Computed values

crystal  symmetry  method  remark  mixing enthalpy with respect to Pm HfTi<sub>3</sub>Si<sub>3</sub>Ge and Pm HfZr<sub>3</sub>Si<sub>3</sub>Ge [meV per atom]
HfZr2TiSi3Ge  Pm  LDA  doubtful: it includes the strain energy of another functional's geometry  18.47